Computed values

Calculations on Li3PS3O (Cm) with HSE06 (remark: doubtful: it includes the strain energy of another functional's geometry) yield a ΔE_mix vs. I-42m Li3PO4 and I-42m Li3PS4 of 40.60 meV/atom.